Computed values

At the DFT (r2SCAN) level, near-interface oxygen vacancy in a-La2O3/a-SiO2 (1.8 Å into the amorphous La2O3 from interface 1) (remark: one site in one model; shallow levels aren't counted; the defect moves or rebonds away from this site; a lower structure may be missing) shows a q(EF = E_VBM), a-La2O3 of 2 e and a stable charge state at the CBM of amorphous La2O3 of 0.00 e.